First-principles data

When Be substituting for Co in Co2ZrSi2 (I4/mmm) (1 in 10) is calculated with HSE06, the DOS within ~0.4 eV of EF is 0.314 states/eV per atom.
We ran rVV10 on a neutral Se vacancy (site 2 of 3) in TaSn4S7Se3 (P3m1) (45-atom cell) and found that its DOS within ~0.4 eV of EF is 0.230 states/eV per atom.
When a neutral Pd-on-Cu antisite in Pd5Au2Cu (Pbam) (32-atom cell) is calculated with HSE12s, the DOS within ~0.4 eV of EF is 0.586 states/eV per atom.
We ran r²SCAN+SOC on Mg replacing Nb (Mg_{Nb}) in rock salt NbC (No. 225) (1 in 16) and found that its DOS within ~0.4 eV of EF is 0.348 states/eV per atom.